Calculated properties

Calculations on LiNbO3-type magnesium metasilicate with HSE06@PBE yield a theoretical smallest direct gap of 7.519 eV. Experiment gives MgSiO3 (enstatite, Pbca) a band gap of 8.8 eV (300 K, normal-incidence specular reflectance).